Computed values

- tetragonal HfCo2Si2 [I4/mmm, No. 139], -3% (100) biaxial strain: HSE calculated energy band gap 0.00 eV
- tetragonal AlNi7 [I4/mmm, No. 139], +1.5% (100) biaxial strain: PBEsol+DMFT calculated energy band gap 0.00 eV
- rhombohedral Cu2NiLa [R3m, No. 160]: HSE calculated energy band gap 0.00 eV
- orthorhombic SZO [Pnma, No. 62], +2% (001) biaxial strain: HSE calculated energy band gap 5.14 eV
- triclinic HfK2BaSe3S [P1, No. 1]: DD-RSH-CAM calculated energy band gap 4.56 eV
- orthorhombic Mg3SSeTe [Imm2, No. 44]: MVS calculated energy band gap 3.08 eV
- cubic Pd3Ir [Pm-3m, No. 221]: HSE calculated energy band gap 0.00 eV
- rhombohedral Ba2TeI2 [R-3m, No. 166]: GLLB-SC calculated energy band gap 4.76 eV